Within DFT (r2SCAN), an In<sub>W</sub> center in triclinic CuO<sub>4</sub>W (1 out of 4) (remark: not the ground state) is found to have a substitution energy of 6.90 eV.